Task: estimate the r²SCAN result for trigonal GaAlN2 [P3m1].
Answer: conduction band edge slope dE_c/dT at 300 K with fixed lattice parameters -0.19 meV/K, ZPR_c at fixed lattice constants -120 meV and phonon-induced CBM shift at T = 300 K in a fixed cell -150 meV

Q: What does r²SCAN give for MgCdO2 [R-3m]?
A: The conduction band edge slope dE_c/dT at 300 K with fixed lattice parameters is -0.24 meV/K, the ZPR_c at fixed lattice constants is -123 meV and the phonon-induced CBM shift at T = 300 K in a fixed cell is -158 meV.

Q: What does r²SCAN give for tetragonal HfSiO4 [I4_1/amd]?
A: The conduction band edge slope dE_c/dT at 300 K with fixed lattice parameters is -0.25 meV/K, the ZPR_c at fixed lattice constants is -307 meV and the phonon-induced CBM shift at T = 300 K in a fixed cell is -341 meV.

Q: What does r²SCAN give for orthorhombic PtGeSe [Pca2_1]?
A: The fixed-lattice dE_VBM/dT at 300 K is 0.16 meV/K, the fixed-lattice zero-point renormalisation of the valence band edge is 25 meV and the VBM renormalization at 300 K without thermal expansion is 58 meV.

Q: What does r²SCAN give for orthorhombic ZnGeN2 [Pna21]?
A: The conduction band edge slope dE_c/dT at 300 K with fixed lattice parameters is -0.15 meV/K, the ZPR_c at fixed lattice constants is -87 meV and the phonon-induced CBM shift at T = 300 K in a fixed cell is -111 meV.

Task: estimate the r²SCAN result for orthorhombic ZnMoTeO6 [P2_12_12].
Answer: conduction band edge slope dE_c/dT at 300 K with fixed lattice parameters -0.42 meV/K, ZPR_c at fixed lattice constants -251 meV and phonon-induced CBM shift at T = 300 K in a fixed cell -323 meV

Q: What does r²SCAN give for BaTiO3 [Amm2]?
A: The fixed-lattice dE_VBM/dT at 300 K is 0.19 meV/K, the fixed-lattice zero-point renormalisation of the valence band edge is 238 meV and the VBM renormalization at 300 K without thermal expansion is 260 meV.

Task: estimate the r²SCAN result for orthorhombic BeSiN2 [Pna21].
Answer: fixed-lattice dE_VBM/dT at 300 K 0.15 meV/K, fixed-lattice zero-point renormalisation of the valence band edge 245 meV and VBM renormalization at 300 K without thermal expansion 262 meV

Q: What does r²SCAN give for 2H-MoSe2 [P6_3/mmc]?
A: The fixed-lattice dE_VBM/dT at 300 K is 0.01 meV/K, the fixed-lattice zero-point renormalisation of the valence band edge is 5 meV and the VBM renormalization at 300 K without thermal expansion is 7 meV.

Task: estimate the r²SCAN result for enargite-type Cu3PS4.
Answer: conduction band edge slope dE_c/dT at 300 K with fixed lattice parameters -0.42 meV/K, ZPR_c at fixed lattice constants -91 meV and phonon-induced CBM shift at T = 300 K in a fixed cell -167 meV

Task: estimate the r²SCAN result for orthorhombic ZnTiO3 [Cmc2_1].
Answer: fixed-lattice dE_VBM/dT at 300 K 0.32 meV/K, fixed-lattice zero-point renormalisation of the valence band edge 261 meV and VBM renormalization at 300 K without thermal expansion 313 meV

Q: What does r²SCAN give for α-SnSe [Pnma]?
A: The fixed-lattice dE_VBM/dT at 300 K is 0.11 meV/K, the fixed-lattice zero-point renormalisation of the valence band edge is 16 meV and the VBM renormalization at 300 K without thermal expansion is 41 meV.

Q: What does r²SCAN give for 2H-YCuO2 [P63/mmc]?
A: The fixed-lattice dE_VBM/dT at 300 K is 0.23 meV/K, the fixed-lattice zero-point renormalisation of the valence band edge is 172 meV and the VBM renormalization at 300 K without thermal expansion is 218 meV.

Task: estimate the r²SCAN result for tetragonal BaTe3 [P-42_1m].
Answer: conduction band edge slope dE_c/dT at 300 K with fixed lattice parameters -0.24 meV/K, ZPR_c at fixed lattice constants -28 meV and phonon-induced CBM shift at T = 300 K in a fixed cell -84 meV

Task: estimate the r²SCAN result for tetragonal GaAlSb2 [I-42d].
Answer: conduction band edge slope dE_c/dT at 300 K with fixed lattice parameters -0.18 meV/K, ZPR_c at fixed lattice constants -18 meV and phonon-induced CBM shift at T = 300 K in a fixed cell -60 meV

Task: estimate the r²SCAN result for dehydroxylated pyrophyllite (Al2Si4O11) [P-1].
Answer: conduction band edge slope dE_c/dT at 300 K with fixed lattice parameters -0.31 meV/K, ZPR_c at fixed lattice constants -243 meV and phonon-induced CBM shift at T = 300 K in a fixed cell -293 meV